DFT results

r2SCAN+rVV10 predicts that a free-standing (0001) film of 4 cation layers cut from hexagonal (P-3m1) La2O3 (2×2 slab with H2O adsorbed on both sides, 5 per 53 Å² on each, indexed to a 3.9 × 3.9 × 6.1 Å cell) (remark: not checked against measurements; the film left that phase as it relaxed, and what it became depends on the search; the phase may yet survive in DFT) has a surface excess energy per unit area relative to the parent crystal and gaseous H2O at 0 K, averaged over both sides of -1.063 J m-2 and an energy relative to the bulk hexagonal (P-3m1) phase and free H2O at 0 K of -443.3 meV per cation.